Simulation summary

intermetallic LiLuIn [#194]; r2SCAN; bulk modulus: 51 GPa
lithium lead fluoride LiPbF3 [#148]; r2SCAN+rVV10; bulk modulus: 21 GPa
double perovskite La2FeCrO6 [#14]; r2SCAN; bulk modulus: 180 GPa
intermetallic IrCuBe2 [#225]; r2SCAN; bulk modulus: 208 GPa
Si; r2SCAN; bulk modulus: 97 GPa; vs measured: bulk modulus 97.9 GPa (diamond anvil XRD)
intermetallic NbRe [#221]; PBE; bulk modulus: 266 GPa
intermetallic ScAuSn [#186]; r2SCAN; bulk modulus: 92 GPa
intermetallic Nb4ReOs3 [#229]; PBE; bulk modulus: 268 GPa
rubidium vanadium selenide RbVSe2 [#70]; r2SCAN+rVV10; bulk modulus: 19 GPa
bismuth gallium oxide BiGaO3 [#161]; r2SCAN; bulk modulus: 117 GPa
lithium protactinium selenide Li2PaSe3 [#71]; r2SCAN+rVV10; bulk modulus: 45 GPa
magnesium zirconium vanadium fluoride MgZr5V4F30 [#148]; r2SCAN+U; bulk modulus: 7 GPa